Simulation summary

According to r²SCAN, Ti$_2$LuLiO$_6$ (space group R3, no. 146) has a V/N of 11.1 Å³ per atom.

At the r²SCAN level, In$_2$Ni$_2$Ti (space group P$\bar{3}$m1, no. 164) shows a V/N of 16.5 Å³ per atom.

At the r2SCAN+rVV10 level, Zn$_2$Hg$_2$BaS$_5$ (space group P222$_1$, no. 17) shows a V/N of 23.2 Å³ per atom.

According to r²SCAN, tin arsenide (space group C2/m, no. 12) has a V/N of 29.1 Å³ per atom.

At the GGA-PBEsol level, NiZrGe half-Heusler shows a V/N of 16.4 Å³ per atom.

At the r²SCAN level, Ru$_3$Hf$_3$As$_2$P (space group P$\bar{6}$2m, no. 189) shows a V/N of 15.6 Å³ per atom.

At the r²SCAN level, V$_2$F$_5$ (space group C2/c, no. 15) shows a V/N of 12.4 Å³ per atom.

At the r²SCAN level, Na$_2$KPO$_4$ (space group Pmn2$_1$, no. 31) shows a V/N of 14.3 Å³ per atom.

At the r²SCAN level, Ir$_2$NbB$_2$ (space group R3m, no. 160) shows a V/N of 12.5 Å³ per atom.

At the r²SCAN level, AlMn$_2$ (space group I4/mmm, no. 139) shows a V/N of 13.5 Å³ per atom.

According to r²SCAN, Ti$_2$O$_2$N (space group Immm, no. 71) has a V/N of 10.7 Å³ per atom.

According to r²SCAN, InAgTl$_2$Sb$_2$Te$_2$Se$_4$ (space group P$\bar{3}$m1, no. 164) has a V/N of 28.3 Å³ per atom.

At the r²SCAN level, Pt$_3$Zn$_2$O$_8$ (space group C2/m, no. 12) shows a V/N of 11.6 Å³ per atom.

According to r2SCAN+rVV10, As$_3$N (space group R$\bar{3}$m, no. 166) has a V/N of 19.3 Å³ per atom.

According to r²SCAN, Cd2SeS (space group P-4m2) has a V/N of 27.1 Å³ per atom.

At the r²SCAN level, AlLiSi$_2$As$_4$ (space group I$\bar{4}$, no. 82) shows a V/N of 21.6 Å³ per atom.